Calculated properties

Q: What does r²SCAN+rVV10 give for Pb2SnClF5 (Cm, monoclinic)?
A: The crystal density is 7.06 g/cm³, the E_compound − E_competing phases is 7 meV/atom and the cohesive energy (E_coh) is 4.09 eV per atom.

Q: What does r²SCAN+rVV10 give for BiTaBr2F6 (C2, monoclinic)?
A: The crystal density is 5.96 g/cm³ and the cohesive energy (E_coh) is 4.56 eV per atom.

Task: estimate the r²SCAN+U+rVV10 result for Sr3NiO4 (Immm, orthorhombic).
Answer: crystal density 5.44 g/cm³ and E_compound − E_competing phases 72 meV/atom

Q: What does r²SCAN give for CaNiAl2 (Cmcm, orthorhombic)?
A: The crystal density is 3.40 g/cm³, the E_compound − E_competing phases is -18 meV/atom, the cohesive energy (E_coh) is 3.98 eV per atom and the DOS at EF is 0.45 per eV per atom.